First-principles data

Crystal & System & Theory & Shortest interfacial C-Ni bond, adsorbate C to substrate Ni [Å] \\
\hline
C2H4 on clean Ni(111) & coverage 1.20 × 10¹⁴ cm⁻², molecular state & rev-vdW-DF2 & 1.97 \\